Formula, Symmetry, Case, Functional, Remark, Result
monoclinic Be₂Ge₂PBi₃, "C2, #5", -, HSE06 hybrid DFT, -, computed band gap 0.32 eV
tetragonal LaCrO₄, "I4₁/a, #88", -, r2SCAN meta-GGA, doubtful: so small a gap may close between the k-points, computed band gap 0.05 eV
monoclinic ordered In₀.₅Ga₀.₅At₃, "C2, #5", -, r2SCAN+D3(BJ), -, lowest Γ-point phonon frequency excluding acoustic modes (imaginary reported as negative) 30.86 1/cm
tetragonal InSbO₄, "I4̄, #82", -, revTPSS, doubtful: it includes the strain energy of another functional's geometry, E_f -1.16 eV per atom
rhombohedral Cu₃AsSe₃S, "R3m, #160", -, HSE12s, -, computed band gap 0.00 eV
tetragonal AgAlSnS₄, "I4̄, #82", -0.8% biaxial strain in the (001) plane, DFT-LDA, -, mean atomic volume 22.1 Å^3/atom
rhombohedral Y₆MoO₁₂, "R3̄, #148", +1.5% uniaxial strain along [11-20], DFT (PBEsol), without LO-TO splitting, ω_max(Γ) 747 1/cm
Nb2TiSiC4, P3m1, -, LAK, -, mean density of states in a window of roughly ±0.2 eV centred on EF 0.444 states/eV per atom
Sc2TeS, R3m, +2% biaxial strain in the (11-20) plane, BEEF-vdW, -, mean atomic volume 22.0 Å^3/atom
SrGa, C2/m, -, SOGGA11, -, mean atomic volume 38.7 Å^3/atom
monoclinic YW₅, "P2/m, #10", -, HSE06 hybrid DFT, -, mean atomic volume 17.1 Å^3/atom
hexagonal BaPdO₃, "P6₃mc, #186", -, r2SCAN meta-GGA, -, c44 9.36 GPa; maximum zone-centre phonon frequency ω_max of the modelled cell 605.0 1/cm; Poisson's ratio from the Hill-averaged bulk and shear moduli 0.331; polycrystalline longitudinal elastic wave velocity vl 4.051 km/s; transverse acoustic velocity vT in polycrystalline form 2.037 km/s; elastic Debye temperature θD 275.2 K